First-principles data

compound; symmetry; theory; states at the Fermi level [per eV per atom]
InTiSe2; R-3m; r2SCAN; 0.56
CdRb2Te4U; P2/m; r²SCAN+rVV10; 0.28
Fe5HfP3; P21/m; r2SCAN; 0.40
NSbZr6; R-3; r2SCAN; 0.72
CsCu2Mn3Te6; C2/m; r²SCAN+rVV10; 0.38
CaHfPt2; P4/mmm; r2SCAN; 0.52
NbCoCuAl; F-43m; r2SCAN; 0.11
CaN4NiTa2; Cmcm; r2SCAN; 0.25
Cu2Au3; C2/m; r2SCAN; 0.28
Zr3Fe2Co; P4/mmm; r2SCAN; 0.76
SiV5; Cmmm; r2SCAN; 0.79
CuMoRh2; I4/mmm; r2SCAN; 0.51
Al3C3Mo4Y2; C2/c; r2SCAN; 0.57
MoPt; Amm2; r2SCAN; 0.71
Ag2Ca2In; C2/c; r2SCAN; 0.52
Cu4HfSc; F-43m; r2SCAN; 0.71
HfPtCu; Cmcm; r2SCAN; 0.36
ScSi2Zn2; C2/m; r2SCAN; 0.24
Ga3N3Nb2Zr4; C2/c; r2SCAN; 0.44
ZrRuSi; P-62m; r2SCAN; 0.43
Ba3Zn2In3; Cmcm; r2SCAN; 0.67
Hf5N5O2; Cm; r2SCAN; 0.083
As4ScY2Zr; P2/m; r2SCAN; 0.23
CsCl-type LiHg; Pm-3m; r2SCAN; 0.29
Ba4CeRh3O12; C2/m; r2SCAN; 0.31
FeGaZn2; I4/mmm; r2SCAN; 0.34
Mo2NbTi; P4/mmm; r2SCAN; 1.33
AlPd2Zr2; P4/mbm; r2SCAN; 0.56
Bi2SbTe3; P-3m1; r²SCAN+rVV10; 0.026
Ag4Mg11Zn9; Cmmm; r2SCAN; 0.28
rock-salt BiPr; -; r²SCAN+rVV10; 0.12
CrV2Te6; C2/m; r²SCAN+rVV10; 0.41